Simulation summary

Formula & System & Theory & Remark & Segregation energy from a substitutional site in bulk WSi2 (negative if bound) (most stable site) [eV] \\
\hline
Ru_W at the (112)[1$\bar{1}$0] symmetric tilt grain boundary in C11b WSi$_2$ & solute coverage of one atom per 0.82 nm² & DFT-PBEsol & not checked against measurements & -0.37 \\